Simulation summary

pristine C54 TiSi2(001), Cl atom (bonded to Ti of the surface; one of 2 alike) of reacted MoCl5 (split into Cl3Mo (on Si and Ti) and 2 × Cl (on Ti)), surface coverage 0.64 nm⁻² / r2SCAN+rVV10 (remark: the thin slab distorts; the surface is metastable, as it has a lower form; may be in another magnetic state; other products may be lower) / chlorine–titanium bond distance to the surface 2.25 Å / height z (z = 0 at the top heavy atom of the adsorbate-free surface) 2.4 Å
AlN(10-10), with one NH2 on each top Al and one H on each top N, Cl atom (in Cl3Ti; bonded to Ti) of the adsorbed product of the step N-H* + TiCl4 → N-TiCl3* + HCl, coverage 1.08 per nm² / r2SCAN+rVV10 (remark: the product may have lower forms) / d(Cl–Ti) 2.26 Å / height z (z = 0 at the top heavy atom of the adsorbate-free surface) 3.1 Å